{"compound": "AlIn3N4", "space_group": "P-43m", "method": "GGA-PBE", "density [g/cm³]": 6.108, "mean distance to the nearest neighbour [Å]": 2.025, "lattice constant a [Å]": 4.880, "mean distance from the N site to its 4 nearest neighbours [Å]": 2.118}
{"compound": "rhombohedral Al1 Ga7 N2 Sb6", "space_group": "R3m", "method": "GGA-PBE", "density [g/cm³]": 5.251, "mean distance to the nearest neighbour [Å]": 2.419, "lattice constant a [Å]": 4.130, "lattice constant c [Å]": 81.78, "mean distance from the Sb site to its 4 nearest neighbours [Å]": 2.632}
{"compound": "Ta4NbW3C4", "space_group": "Pm", "method": "r²SCAN", "density [g/cm³]": 14.72, "mean distance to the nearest neighbour [Å]": 2.151, "lattice constant a [Å]": 4.817, "lattice constant b [Å]": 3.096, "lattice constant c [Å]": 10.71, "β of the conventional cell [°]": 90.06}
{"compound": "orthorhombic Pd4 Si3 V2", "space_group": "Amm2", "method": "r²SCAN", "density [g/cm³]": 8.056, "mean distance to the nearest neighbour [Å]": 2.442, "lattice constant a [Å]": 2.966, "lattice constant b [Å]": 10.85, "lattice constant c [Å]": 7.834, "mean distance from the V site to its 11 nearest neighbours [Å]": 2.731}
{"compound": "monoclinic Hf1 O8 Si3", "space_group": "C2", "method": "GGA-PBEsol", "density [g/cm³]": 3.007, "mean distance to the nearest neighbour [Å]": 1.647, "lattice constant a [Å]": 7.503, "lattice constant b [Å]": 7.627, "lattice constant c [Å]": 7.541, "β of the conventional cell [°]": 90.03}
{"compound": "rhombohedral Ag1 F2 Na1", "space_group": "R-3m", "method": "GGA-PBEsol", "density [g/cm³]": 5.277, "mean distance to the nearest neighbour [Å]": 2.328, "lattice constant a [Å]": 3.241, "lattice constant c [Å]": 17.52, "mean distance from the F site to its 6 nearest neighbours [Å]": 2.377}
{"compound": "cubic perovskite SrNbO3", "system": "biaxially strained by +1% in the (001) plane", "method": "GGA-PBE", "density [g/cm³]": 5.586, "mean distance to the nearest neighbour [Å]": 2.203, "shortest distance from Sr to its first shell of neighbours [Å]": 2.878, "longest distance from Sr to its first shell of neighbours [Å]": 2.901, "strain normal to the (001) plane [%]": -0.612}
{"compound": "tetragonal Hf1 N5 Nb2 Ta2", "space_group": "I4/mmm", "system": "I4mm ordering, 0% unlike pairs", "method": "GGA-PBEsol", "density [g/cm³]": 12.34, "mean distance to the nearest neighbour [Å]": 2.174}
{"compound": "monoclinic Al1 As1 P2 Sb2", "space_group": "Cm", "method": "PBE+D3(BJ)", "density [g/cm³]": 4.230, "mean distance to the nearest neighbour [Å]": 2.474, "lattice constant a [Å]": 17.43, "lattice constant b [Å]": 3.808, "lattice constant c [Å]": 9.649, "β of the conventional cell [°]": 92.85}
{"compound": "monoclinic Nb1 Se4 V1", "space_group": "P2_1/c", "method": "r²SCAN", "density [g/cm³]": 5.963, "mean distance to the nearest neighbour [Å]": 2.535, "lattice constant a [Å]": 6.643, "lattice constant b [Å]": 6.427, "lattice constant c [Å]": 6.658, "β of the conventional cell [°]": 115.8}
{"compound": "tetragonal C1 Si9", "space_group": "I-4m2", "method": "GGA-PBEsol", "density [g/cm³]": 2.469, "mean distance to the nearest neighbour [Å]": 2.241, "lattice constant a [Å]": 3.685, "lattice constant c [Å]": 26.23, "mean distance from the C site to its 4 nearest neighbours [Å]": 2.077}
{"compound": "B20 manganese monosilicide", "space_group": "P2_13", "system": "biaxially strained by -1.5% in the (001) plane", "method": "GGA-PBE", "density [g/cm³]": 6.065, "mean distance to the nearest neighbour [Å]": 2.274, "shortest distance from Si to its first shell of neighbours [Å]": 2.274, "longest distance from Si to its first shell of neighbours [Å]": 2.809, "strain normal to the (001) plane [%]": 0.913, "experimental value": "unstrained MnSi (P213): density 5.9 g/cm³ (288 K)"}
{"compound": "B2 AuMg", "method": "GGA-PBE", "density [g/cm³]": 10.17, "mean distance to the nearest neighbour [Å]": 2.863, "lattice constant a [Å]": 3.306, "mean distance from the Mg site to its 8 nearest neighbours [Å]": 2.863, "experimental value": "a = 3.27 Å (cP2)"}
{"compound": "trigonal N3 Ru2 Zr1", "space_group": "P-3m1", "method": "GGA-PBE", "density [g/cm³]": 8.345, "mean distance to the nearest neighbour [Å]": 2.098, "lattice constant a [Å]": 3.035, "mean distance from the Ru site to its 6 nearest neighbours [Å]": 2.241}
{"compound": "trigonal As1 Ge2 Sb1 Se5", "space_group": "P3m1", "method": "rev-vdW-DF2", "density [g/cm³]": 5.685, "mean distance to the nearest neighbour [Å]": 2.769, "lattice constant a [Å]": 3.953, "lattice constant c [Å]": 15.90, "mean distance from the Se site to its first shell of neighbours [Å]": 2.821}
{"compound": "CsCd4As3", "space_group": "R-3m", "method": "r²SCAN", "density [g/cm³]": 5.913, "mean distance to the nearest neighbour [Å]": 2.813, "lattice constant a [Å]": 4.516, "lattice constant c [Å]": 38.50, "mean distance from the Cs site to its 12 nearest neighbours [Å]": 3.912}
{"compound": "cubic calcium hydride fluoride", "space_group": "F-43m", "method": "GGA-PBE", "density [g/cm³]": 2.438, "mean distance to the nearest neighbour [Å]": 2.369, "lattice constant a [Å]": 5.470, "mean distance from the Ca site to its 8 nearest neighbours [Å]": 2.369}
{"compound": "orthorhombic Ni3 Pd5", "space_group": "Cmm2", "method": "GGA-PBE", "density [g/cm³]": 10.62, "mean distance to the nearest neighbour [Å]": 2.618, "lattice constant a [Å]": 5.430, "lattice constant b [Å]": 7.497, "lattice constant c [Å]": 5.443, "mean distance from the Pd site to its 12 nearest neighbours [Å]": 2.708}
{"compound": "NbRe3", "space_group": "P2/m", "method": "GGA-PBEsol", "density [g/cm³]": 17.78, "mean distance to the nearest neighbour [Å]": 2.659, "lattice constant a [Å]": 2.720, "lattice constant b [Å]": 4.393, "lattice constant c [Å]": 5.183, "β of the conventional cell [°]": 100.7}
{"compound": "monoclinic Co2 Ni1 Si6", "space_group": "C2/c", "method": "GGA-PBEsol", "density [g/cm³]": 5.057, "mean distance to the nearest neighbour [Å]": 2.297, "lattice constant a [Å]": 6.523, "lattice constant b [Å]": 11.28, "lattice constant c [Å]": 6.531, "β of the conventional cell [°]": 109.4}
{"compound": "rhombohedral Au1 F1 In1 N1", "space_group": "R3m", "method": "PBE+D3(BJ)", "density [g/cm³]": 9.311, "mean distance to the nearest neighbour [Å]": 2.308, "lattice constant a [Å]": 3.341, "lattice constant c [Å]": 19.08, "mean distance from the Au site to its 3 nearest neighbours [Å]": 2.535}
{"compound": "BiS3", "space_group": "R3m", "method": "GGA-PBEsol", "density [g/cm³]": 5.194, "mean distance to the nearest neighbour [Å]": 2.557, "lattice constant a [Å]": 4.066, "lattice constant c [Å]": 20.44, "mean distance from the S site to its 6 nearest neighbours [Å]": 2.934}
{"compound": "orthorhombic Al3 As2 B1 P1 Sb1", "space_group": "Amm2", "method": "GGA-PBE", "density [g/cm³]": 3.763, "mean distance to the nearest neighbour [Å]": 2.277, "lattice constant a [Å]": 3.927, "lattice constant b [Å]": 7.886, "lattice constant c [Å]": 11.24, "mean distance from the B site to its 4 nearest neighbours [Å]": 2.253}
{"compound": "Ru2GeSi", "space_group": "P21", "method": "GGA-PBEsol", "density [g/cm³]": 9.317, "mean distance to the nearest neighbour [Å]": 2.410, "lattice constant a [Å]": 4.754, "lattice constant b [Å]": 4.762, "lattice constant c [Å]": 4.769, "β of the conventional cell [°]": 90.95}